Calculated properties

HSE gives monoclinic La₆AsP₃Se₂ [C2] a density of states within about 0.4 eV of the Fermi energy of 0.273 states/eV per atom. GGA-PBEsol predicts that Hf3C [Immm] has a density of states within about 0.4 eV of the Fermi energy of 0.757 states/eV per atom and a max. Γ phonon freq. (computed cell) of 616.0 cm⁻¹. HSE predicts that tetragonal Tl₄HgCd₃Cl₄ [I4̄2m] (-1.2% biaxial strain parallel to (001)) has a density of states within about 0.4 eV of the Fermi energy of 0.103 states/eV per atom, an energy difference ΔE with respect to the unstrained lattice of 1.219 meV per atom and a ⟨σ∥⟩ (tension positive) of -0.496 GPa. HSE predicts that Ti6Ru2CoNiCu2 [I4mm] has a density of states within about 0.4 eV of the Fermi energy of 0.605 states/eV per atom and a max. Γ phonon freq. (computed cell) of 320.4 cm⁻¹. optB88-vdW gives tetragonal Ga₄Ta₄Sc₃Hf [I4mm] a density of states within about 0.4 eV of the Fermi energy of 0.753 states/eV per atom. BEEF-vdW gives orthorhombic Nb₂CaBaB₈ [Immm] a density of states within about 0.4 eV of the Fermi energy of 0.275 states/eV per atom. PBEsol+SOC gives orthorhombic Co₅AlTa₂ [C222] a density of states within about 0.4 eV of the Fermi energy of 1.050 states/eV per atom, a largest atomic spin magnetic moment of 0.930 Bohr magnetons and a largest absolute orbital contribution to an atom's magnetic moment of 0.063 Bohr magnetons. GGA-PBEsol gives hexagonal VBe₂ [P6₃/mmc] (cell parameters taken from Be₂Mo) a density of states within about 0.4 eV of the Fermi energy of 0.867 states/eV per atom. BEEF-vdW gives V3Zn6Al2Ga [C2/m] (at 2 GPa) a density of states within about 0.4 eV of the Fermi energy of 0.415 states/eV per atom. r²SCAN predicts that hexagonal Cu₂Ni₃La [P6/mmm] (remark: doubtful: the average over energy may be far from the value at the Fermi level itself, and can even change the other way) has a density of states within about 0.4 eV of the Fermi energy of 0.639 states/eV per atom. vdW-DF-cx predicts that PdAl2 [Fm-3m] has a density of states within about 0.4 eV of the Fermi energy of 0.399 states/eV per atom. r2SCAN+rVV10 predicts that tetragonal Al₅Ru [I4/mcm] has a density of states within about 0.4 eV of the Fermi energy of 0.418 states/eV per atom. HSE predicts that tetragonal SnCrCd [P4/nmm] has a density of states within about 0.4 eV of the Fermi energy of 0.372 states/eV per atom and a largest atomic spin magnetic moment of 4.046 Bohr magnetons. GGA-PBEsol predicts that orthorhombic PdNb₃ [Cmmm] has a density of states within about 0.4 eV of the Fermi energy of 0.873 states/eV per atom. HSE06+D3(BJ) gives Nb4S3Se5 [P3m1] (+2.4% uniaxial strain along [1-100]) a density of states within about 0.4 eV of the Fermi energy of 0.609 states/eV per atom, an energy difference ΔE with respect to the unstrained lattice of 5.876 meV per atom and a uniaxial stress σ (positive in tension) of 3.848 GPa. GGA-PBEsol gives trigonal HfNb₃Ta₂C₆ [P3m1] a density of states within about 0.4 eV of the Fermi energy of 0.320 states/eV per atom, a G_VRH of 221.2 GPa, an E_VRH of 538.0 GPa, an elastic constant C11 of 596.6 GPa, an elastic constant C12 of 158.4 GPa and an elastic constant C13 of 193.5 GPa. mBEEF predicts that orthorhombic Mn₂CaNP [Cmcm] has a density of states within about 0.4 eV of the Fermi energy of 0.550 states/eV per atom, a spin polarization around the Fermi energy of 3.06 % and a largest atomic spin magnetic moment of 1.751 Bohr magnetons. GGA-PBEsol gives monoclinic Pt₅Ta [P2/m] a density of states within about 0.4 eV of the Fermi energy of 0.713 states/eV per atom. optB86b-vdW gives tetragonal Al₂RuTi₃ [P4/mmm] a density of states within about 0.4 eV of the Fermi energy of 0.966 states/eV per atom. optPBE-vdW predicts that monoclinic Zn₃N₂ [C2/m] has a density of states within about 0.4 eV of the Fermi energy of 0.034 states/eV per atom. r²SCAN gives C15 Ir₂Nd a density of states within about 0.4 eV of the Fermi energy of 1.599 states/eV per atom, a spin polarization around the Fermi energy of 68.37 % and a largest atomic spin magnetic moment of 3.328 Bohr magnetons. GGA-PBEsol predicts that orthorhombic Rh₂Ir₂YCa [Imm2] has a density of states within about 0.4 eV of the Fermi energy of 0.780 states/eV per atom, a G_VRH of 72.77 GPa, an E_VRH of 192.4 GPa, a max. Γ phonon freq. (computed cell) of 253.8 cm⁻¹, an enthalpy of mixing ΔH_mix from the F4̄3m end members CaYIr₄ and CaYRh₄ of -9.615 meV per atom and a Poisson's ratio (Hill) of 0.322. HSE gives hexagonal Zr₂HfN₃ [P6̄m2] (cell parameters taken from HfNb₂N₃) a density of states within about 0.4 eV of the Fermi energy of 0.245 states/eV per atom. r²SCAN gives tetragonal Ni₂RhSc [P4/mmm] a density of states within about 0.4 eV of the Fermi energy of 0.761 states/eV per atom, a spin polarization around the Fermi energy of -35.99 % and a largest atomic spin magnetic moment of 0.552 Bohr magnetons. r²SCAN predicts that orthorhombic Ni₃CoRh₂Ti₂ [Fmmm] has a density of states within about 0.4 eV of the Fermi energy of 0.556 states/eV per atom, a spin polarization around the Fermi energy of -48.98 %, a max. Γ phonon freq. (computed cell) of 279.9 cm⁻¹, a largest atomic spin magnetic moment of 1.593 Bohr magnetons and an enthalpy of mixing ΔH_mix from the P4/mmm end members TiRhCo₂ and TiRhNi₂ of -25.58 meV per atom. AM05 predicts that Al3Rh3NiPd2Zn3 [Imm2] has a density of states within about 0.4 eV of the Fermi energy of 0.387 states/eV per atom. BEEF-vdW gives Y2GaSi [Pm] a density of states within about 0.4 eV of the Fermi energy of 0.651 states/eV per atom and an enthalpy of mixing ΔH_mix from the Cmcm end members YGa and YSi of -15.88 meV per atom. GGA-PBEsol predicts that orthorhombic Ni₂SmP₂ [Fmmm] (biaxially strained by +3% in the (001) plane, cell otherwise fixed) has a density of states within about 0.4 eV of the Fermi energy of 1.814 states/eV per atom, a max. Γ phonon freq. (computed cell) of 334.3 cm⁻¹, a largest atomic spin magnetic moment of 5.469 Bohr magnetons, an energy difference ΔE with respect to the unstrained lattice of 23.88 meV per atom and a ⟨σ∥⟩ (tension positive) of 8.325 GPa. GGA-PBEsol gives cubic TaBaO₃ [Pm3̄m] a density of states within about 0.4 eV of the Fermi energy of 0.228 states/eV per atom, a G_VRH of 97.06 GPa, an E_VRH of 250.2 GPa, an elastic constant C11 of 386.6 GPa, an elastic constant C12 of 102.5 GPa and an elastic constant C44 of 74.90 GPa. BEEF-vdW gives In6GaSb7 [R3m] a density of states within about 0.4 eV of the Fermi energy of 0.074 states/eV per atom. optB88-vdW gives orthorhombic In₃Zn₃Pt₂PdZr₃ [Imm2] (at 5 gigapascals) a density of states within about 0.4 eV of the Fermi energy of 0.364 states/eV per atom. vdW-DF-C09 gives tetragonal CrVSe₂ [P4̄m2] a density of states within about 0.4 eV of the Fermi energy of 0.286 states/eV per atom.